decomposition of SiH3Cl* to SiH2Cl* + H* on Ru/Si-terminated RuSi(110) in the CsCl structure type, preloaded with 14.4 Si/nm², 0.97 nm² cell; harmonic transition-state theory on rev-vdW-DF2 (remark: this method missed its lab check on clean surfaces' barriers); log10 of the forward rate constant in s⁻¹ (200 °C): 4.2; log10 of the forward rate constant in s⁻¹ (300 °C): 5.4; log10 of the forward rate constant in s⁻¹ (400 °C): 6.3; log10 of the reaction probability per collision from the gas (300 °C): -7.1
reaction Al(C2H5)(dmap)* → Al(C2H5)* + dmap* on Al/Cu-terminated η2-CuAl(001) (axes b < c < a), dmap: 1-dimethylamino-2-propoxide; harmonic transition-state theory on rev-vdW-DF2 (remark: this method missed its lab check on barriers; DFT didn't follow the whole path); log10 of the forward rate constant in s⁻¹ (200 °C): 3.0; log10 of the forward rate constant in s⁻¹ (300 °C): 4.8; log10 of the forward rate constant in s⁻¹ (400 °C): 6.0; log10 of the backward rate constant in s⁻¹ (300 °C, per site at unit coverages): 7.0
the reaction acac* + CH3OH* → Hacac* + CH3O* on Ir(100), Hacac: acetylacetone (enol), acac: acetylacetonate; harmonic transition-state theory on r²SCAN+rVV10//rev-vdW-DF2 (remark: the same calculation in rev-vdW-DF2 missed its lab check on barriers; close to its periodic image, so may depend on the cell's size); log10 of the forward rate constant in s⁻¹ (200 °C, per site at unit coverages): 7.1; log10 of the forward rate constant in s⁻¹ (300 °C, per site at unit coverages): 7.8; log10 of the forward rate constant in s⁻¹ (400 °C, per site at unit coverages): 8.4; log10 of the backward rate constant in s⁻¹ (300 °C, per site at unit coverages): 5.4
reaction Rh(C2H4)2(acac)* → Rh(CH3C(O)CHC(CH2)O)(C2H4)2* + H* on Rh(211) precovered with 5.6 Al per nm², 1.78 nm² cell, acac: acetylacetonate; harmonic transition-state theory on rev-vdW-DF2 (remark: this method missed its lab check on clean surfaces' barriers; it may split as it lands; may be too fast, as any rise to the separated fragments isn't counted); log10 of the forward rate constant in s⁻¹ (200 °C): 9.4; log10 of the forward rate constant in s⁻¹ (300 °C): 9.7; log10 of the forward rate constant in s⁻¹ (400 °C): 10.0
dissociation of adsorbed CH3NC(CH3)NCH2 into CH3NC(CH3)NCH* and H* on Al-terminated NiAl(100); harmonic transition-state theory on r²SCAN+rVV10//rev-vdW-DF2 (remark: the same calculation in rev-vdW-DF2 missed its lab check on barriers); log10 of the forward rate constant in s⁻¹ (200 °C): 2.1; log10 of the forward rate constant in s⁻¹ (300 °C): 3.9; log10 of the forward rate constant in s⁻¹ (400 °C): 5.2; log10 of the backward rate constant in s⁻¹ (300 °C, per site at unit coverages): 6.4; log10 of the reaction probability per collision from the gas (300 °C): 0.0
reaction W(CH3)* → W* + CH3* on Si-terminated tetragonal WSi2(112) precovered with 4.8 CH per nm², 1.24 nm² cell; harmonic transition-state theory on r²SCAN+rVV10//rev-vdW-DF2 (remark: the same calculation in rev-vdW-DF2 missed its lab check on clean surfaces' barriers; the surface itself rearranges; only an estimate, as no saddle converged); log10 of the forward rate constant in s⁻¹ (200 °C): -5.2; log10 of the forward rate constant in s⁻¹ (300 °C): -2.2; log10 of the forward rate constant in s⁻¹ (400 °C): -0.2
the reaction RuO4* → RuO3* + O* on Ru(10-15) precovered with 5.9 Si per nm², 1.35 nm² cell; harmonic transition-state theory on r²SCAN+rVV10//rev-vdW-DF2 (remark: the same calculation in rev-vdW-DF2 missed its lab check on clean surfaces' barriers; the barrier may be far too high, as the top wasn't joined to the reactant; no saddle, as the path falls straight to the products; may be too fast, as any rise to the separated fragments isn't counted); log10 of the forward rate constant in s⁻¹ (200 °C): 11.4; log10 of the forward rate constant in s⁻¹ (300 °C): 11.7; log10 of the forward rate constant in s⁻¹ (400 °C): 11.8; log10 of the reaction probability per collision from the gas (300 °C): 0.0
surface reaction MoI4_ads → MoI3_ads + I_ads on Mo(110) with 3.6 × 10¹⁴ cm⁻² of preadsorbed C2H5, 1.12 nm² cell; harmonic transition-state theory on r²SCAN+rVV10//rev-vdW-DF2 (remark: the same calculation in rev-vdW-DF2 missed its lab check on clean surfaces' barriers; an adsorbed state may be short-lived; it may split as it lands; the barrier may be too high, as the path starts above the reactants' lowest state; the saddle has no imaginary mode on a rigid slab; the layer rearranges into a higher form than its reference, and a lower one may exist; may be too fast, as any rise to the separated fragments isn't counted); log10 of the forward rate constant in s⁻¹ (200 °C): 8.4; log10 of the forward rate constant in s⁻¹ (300 °C): 9.1; log10 of the forward rate constant in s⁻¹ (400 °C): 9.7
the reaction TaI* → Ta* + I* on Si-terminated TaSi2(10-12) precovered with 15.7 Si per nm², 1.53 nm² cell; harmonic transition-state theory on rev-vdW-DF2 (remark: this method missed its lab check on clean surfaces' barriers; the surface itself rearranges; the layer rearranges into a lower form than its reference; counts from the reactant's rearranged layer; the top may be too high, as its layer is in a higher form than the reactant's; the layer is metastable); log10 of the forward rate constant in s⁻¹ (200 °C): 1.8; log10 of the forward rate constant in s⁻¹ (300 °C): 3.6; log10 of the forward rate constant in s⁻¹ (400 °C): 4.9
the reaction SiH2I2* → SiH2I* + I* on Co/Si-terminated CoSi(100) precovered with 3.4 CO per nm², 1.17 nm² cell; harmonic transition-state theory on rev-vdW-DF2 (remark: this method missed its lab check on clean surfaces' barriers; an adsorbed state may be short-lived); log10 of the forward rate constant in s⁻¹ (200 °C): 7.9; log10 of the forward rate constant in s⁻¹ (300 °C): 8.7; log10 of the forward rate constant in s⁻¹ (400 °C): 9.3
Al–Me-amd bond scission in Al(Me-amd)(C2H5)2* to Al(C2H5)2* + Me-amd* on the Al/Ru-terminated RuAl(110) slab, Me-amd: N,N'-dimethylacetamidinate; harmonic transition-state theory on optB88-vdW//rev-vdW-DF2 (remark: the same calculation in rev-vdW-DF2 missed its lab check on barriers); log10 of the forward rate constant in s⁻¹ (200 °C): 10.2; log10 of the forward rate constant in s⁻¹ (300 °C): 10.7; log10 of the forward rate constant in s⁻¹ (400 °C): 11.1; log10 of the backward rate constant in s⁻¹ (300 °C, per site at unit coverages): 9.1; log10 of the reaction probability per collision from the gas (300 °C): 0.0
reaction Sc(N(CH3)2)3* → Sc(N(CH3)2)2* + N(CH3)2* on Al/Sc-terminated Al3Sc(111) precovered with 5.4 C2H5 per nm², 2.03 nm² cell; harmonic transition-state theory on RPBE//rev-vdW-DF2 (remark: the layer rearranges into a higher form than its reference, and a lower one may exist; may be too fast, as any rise to the separated fragments isn't counted; the reactant is unbound in this method, so this means little); log10 of the forward rate constant in s⁻¹ (200 °C): -20.2; log10 of the forward rate constant in s⁻¹ (300 °C): -14.9; log10 of the forward rate constant in s⁻¹ (400 °C): -11.2
adsorbed Ti(CH3)Cl3 + adsorbed H → adsorbed TiCl3 + adsorbed CH4 on Al-terminated Al3Ti(110); harmonic transition-state theory on r²SCAN+rVV10//rev-vdW-DF2 (remark: the same calculation in rev-vdW-DF2 missed its lab check on barriers; the barrier may be far too high, as the path may not begin at the reactant's lowest pose); log10 of the forward rate constant in s⁻¹ (200 °C, per site at unit coverages): 3.0; log10 of the forward rate constant in s⁻¹ (300 °C, per site at unit coverages): 4.8; log10 of the forward rate constant in s⁻¹ (400 °C, per site at unit coverages): 6.2
reaction Si2H6* + Br* → SiH3SiH2* + HBr* on Si-terminated Mo3Si(110) precovered with 7.4 Br per nm², 1.35 nm² cell; harmonic transition-state theory on rev-vdW-DF2 (remark: this method missed its lab check on clean surfaces' barriers; the layer rearranges into a higher form than its reference, and a lower one may exist; the barrier may be too low, as DFT didn't follow the whole path); log10 of the forward rate constant in s⁻¹ (200 °C, per site at unit coverages): -2.5; log10 of the forward rate constant in s⁻¹ (300 °C, per site at unit coverages): -0.1; log10 of the forward rate constant in s⁻¹ (400 °C, per site at unit coverages): 1.5
the reaction Al(N(CH3)2)(Me-amd)* → Al(Me-amd)* + N(CH3)2* on Al-terminated Ni2Al3(10-11), Me-amd: N,N'-dimethylacetamidinate; harmonic transition-state theory on optB88-vdW//rev-vdW-DF2 (remark: the same calculation in rev-vdW-DF2 missed its lab check on barriers); log10 of the forward rate constant in s⁻¹ (200 °C): 5.1; log10 of the forward rate constant in s⁻¹ (300 °C): 6.3; log10 of the forward rate constant in s⁻¹ (400 °C): 7.2; log10 of the backward rate constant in s⁻¹ (300 °C, per site at unit coverages): 5.9
reaction Zr(CH3)2Cp2* → Zr(CH3)2(Cp)* + (Cp)* on Al-terminated D023-ZrAl3(110); harmonic transition-state theory on RPBE//rev-vdW-DF2 (remark: the barrier may be far too high, as the path may not begin at the reactant's lowest pose; the saddle is mainly another motion than the bond's breaking; the reactant is unbound in this method, so this means little); log10 of the forward rate constant in s⁻¹ (200 °C): -5.0; log10 of the forward rate constant in s⁻¹ (300 °C): -1.9; log10 of the forward rate constant in s⁻¹ (400 °C): 0.3